DFT results

## PdNbTa (P4/nmm), neutral Nb vacancy defect, 24-atom simulation cell
DFT (PBEsol) results
D(E) averaged from about 0.4 eV below to about 0.4 eV above E<sub>F</sub>: 0.770 states/eV per atom

## post-perovskite RuCaO<sub>3</sub>, Pt-on-Ru substitution, 1/6 substitution
rVV10 results
D(E) averaged from about 0.4 eV below to about 0.4 eV above E<sub>F</sub>: 0.636 states/eV per atom

## Ni<sub>2</sub>YLa<sub>2</sub>B<sub>2</sub>N<sub>3</sub> (I4/mmm), C-on-N substitution (next to 1 B), 1/15 substitution
DFT-LDA results
D(E) averaged from about 0.4 eV below to about 0.4 eV above E<sub>F</sub>: 0.368 states/eV per atom

## Fe8Pt7Sb (I4/mmm), middle pair
DFT (PBEsol) results
D(E) averaged from about 0.4 eV below to about 0.4 eV above E<sub>F</sub>: 0.747 states/eV per atom
electron spin polarization in an energy window around E<sub>F</sub>: -44.38 %
total spin magnetic moment of the cell: 49.4 μB
largest local spin magnetic moment μ<sub>spin</sub>: 2.902 μB
E<sub>int</sub> of the pair (< 0 for attraction): 0.016 eV

## TaZr<sub>2</sub>Hf<sub>2</sub>Se<sub>10</sub> (P-3m1)
SG4 results
D(E) averaged from about 0.4 eV below to about 0.4 eV above E<sub>F</sub>: 0.240 states/eV per atom

## GaAgTe<sub>2</sub> (Pmn2<sub>1</sub>)
DFT (PBEsol) results
D(E) averaged from about 0.4 eV below to about 0.4 eV above E<sub>F</sub>: 0.139 states/eV per atom

## ScSe (P63/mmc), I substituting for Se (site 1 of 2), 1 in 16
r2SCAN meta-GGA results
D(E) averaged from about 0.4 eV below to about 0.4 eV above E<sub>F</sub>: 0.551 states/eV per atom

## Rh4Ni (I4/m), neutral Ni-on-Rh antisite, 30-atom cell
BEEF-vdW results
D(E) averaged from about 0.4 eV below to about 0.4 eV above E<sub>F</sub>: 1.613 states/eV per atom